Simulation summary

According to r2SCAN on r2SCAN+rVV10 geometries, a freestanding (101̄0)-oriented film of wurtzite AlN (P63mc, 6 cation layers thick) (1 In_Al in a bare 3×2 cell of 92 Å², dopants in the first cation layer) (remark: not checked against measurements) has a solution energy (taking up wurtzite InN and giving off wurtzite AlN) of -0.097 eV per In and an E_vac offset change vs. undoped film (dopant-side face − far face) of -0.17 eV.